Computed values

| Crystal | System | Functional | Remark | Result |
|---|---|---|---|---|
| α-quartz SiO2(10-10) with 7.6 vicinal silanols per nm² | etch step (*O)3Si(OH) + HF(g) + NH3(g) → (*O)2SiF(OH) + *OH + NH3(g) (HF breaking the Si-O back bond, with NH3 as the proton's relay), 1.31 nm² cell | HSE06-D3(BJ)//r2SCAN+rVV10 | not checked against measurements | coadsorption energy E_coads of both reactant molecules (negative = bound) -1.32 eV; relative energy of the separated products (separated reactants = 0) 0.48 eV; energy of the separated products relative to the separated reactants for the best site found -0.31 eV; E(adsorbed products) − E(separated reactants) 0.01 eV |
| H-terminated Si(100)-(2×1) (one H per dimer atom) | etch step (*Si)2(*SiH)SnF + HF(g) + H2O(g) → (*Si)2SnF2 + *SiH2 + H2O(g) (HF breaking the Sn-Si dimer bond, with H2O as the proton's relay; Sn in place of the reacting Si atom), in-plane cell area of 1.18 nm² | RPBE//r2SCAN+rVV10 | not checked against measurements | coadsorption energy E_coads of both reactant molecules (negative = bound) -0.50 eV; relative energy of the separated products (separated reactants = 0) -0.07 eV; E(adsorbed products) − E(separated reactants) -0.10 eV; desorption energy E_des of the volatile product 0.03 eV |
| dimerized Si₀.₅Ge₀.₅(100) with OH at the Si end and H at the Ge end of each dimer, on alternating sides of the row | etch step (*Ge)(*GeH)(*Si)Si(OH) + HF(g) + H2O(g) → (*Ge)(*GeH)SiF(OH) + *SiH + H2O(g) (HF breaking the Si-Si back bond, with H2O as the proton's relay), scission of the 2.36 Å bond at the Si center initially coordinated by one O (1.66 Å), one Si (2.36 Å) and two Ge (2.40, 2.47 Å), 1.22 nm² cell | r2SCAN+rVV10 | not checked against measurements; one random arrangement of the alloy | coadsorption energy E_coads of both reactant molecules (negative = bound) -1.34 eV |
| (0001) surface of β-Si₃N₄ terminated by NH₂ (6.0 nm⁻²) and NH (6.0 nm⁻²) | etch step (*N)2(*NH)Ge(NH2) + HF(g) + H2O(g) → (*N)2(*NH)GeF + H2O(g) + NH3(g) (HF replacing NH2, with H2O as the proton's relay; Ge in place of the reacting Si atom), in-plane cell area of 1.50 nm² | RPBE//r2SCAN+rVV10 | not checked against measurements | coadsorption energy E_coads of both reactant molecules (negative = bound) -0.70 eV; relative energy of the separated products (separated reactants = 0) -0.81 eV; E(adsorbed products) − E(separated reactants) -0.92 eV; E(both gaseous products desorbed) − E(both adsorbed) 0.11 eV |